Simulation summary

Calculations on an yttrium-on-carbon substitution in 3C-carborundum (No. 216) (q = +3, Y displaced from the lattice site after relaxation) with r²SCAN + T-matrix (remark: not checked against measurements; the defect's scattering is probably a little low; a charged defect's resonance can depend on the cell's size) yield a minimum resonant phonon-scattering frequency, sharp or broad, from the phase shifts δ(ω) of 2.8 THz.